Computed values

formula  space group  case  method  vacuum work function [eV]  experimental value
FeB  Pnma  (001) surface, 5.9 Å film  LDA  5.12  FeB (Pnma): work function 3.6 eV